Simulation summary

Formula, Symmetry, Case, Theory, sub-direct-gap refractive index n(589 nm), Birefringence Δn at 589 nm for a photon energy below the direct gap
orthorhombic FeLuO3, -, "gap: HSE06, wavelength: 589, thickness: 500", "r2SCAN+U with independent particles and HSE06's gap, at 589 nm", 2.28, 0.062
O5SiTi2, No. 141, "gap: HSE06, wavelength: 589, thickness: 500", "r2SCAN+U with independent particles and HSE06's gap, at 589 nm", 2.05, 0.150
CsHf2LuO6, No. 71, "gap: HSE06, wavelength: 589, thickness: 500", "r2SCAN+rVV10 with independent particles and HSE06's gap, at 589 nm", 1.84, 0.092
Al3O6Rh, No. 148, "gap: HSE06, wavelength: 589, thickness: 500", "r2SCAN+rVV10 with independent particles and HSE06's gap, at 589 nm", 2.03, 0.004